Calculated properties

crystal & symmetry & theory & result \\
\hline
barium ruthenium hydride (Ba2RuH6) & Fm-3m, cubic & r2SCAN & bulk over shear modulus 1.97; longitudinal sound speed 3.90 km/s; transverse sound speed 2.15 km/s; mean sound speed 2.39 km/s; Debye temperature 293 K; minimum lattice thermal conductivity 0.77 W/(m K) \\
Tl5CeSe4 & C2/m & HSE06 & calculated band gap 0.78 eV \\
TiPTe & Immm, orthorhombic & r2SCAN & shear modulus 54.2 GPa; Young's modulus 131 GPa; Poisson ratio 0.21; density 5.65 g/cm³; hydrostatic bulk modulus 72.4 GPa; universal anisotropy index 0.67 \\
barium rhodium oxide (BaRhO2) & Cmcm, orthorhombic & r2SCAN & states at the Fermi level 0.22 per eV per atom \\